DFT results

An ordered alloy with niobium at a site fraction x = 1/16 on the copper sublattice of Cu (Fm-3m, No. 225) (neutral Cu₁₅Nb cell of space group Im-3m, uniaxial tension along [110], other stress components relaxed) was studied in r2SCAN (remark: not checked against measurements; earlier instabilities weren't tested), where its ideal tensile strength σ_ideal at the first Cauchy stress maximum equals 4.10 GPa, its engineering tensile strain at peak stress equals 6.2 % and its ideal tensile strength change (σ_alloy − σ_host)/σ_host equals -24.4 %.